DFT results

| crystal | system | theory | remark | surface reaction energy ΔE, each adsorbate in its own cell [eV] |
|---|---|---|---|---|
| reaction Al(N(CH3)2)(hfac)* → Al(hfac)* + N(CH3)2* on Al/Cu-terminated θ-CuAl2(101) | hfac: hexafluoroacetylacetonate | optB88-vdW//rev-vdW-DF2 | this method puts whole depositions too far uphill | 0.69 |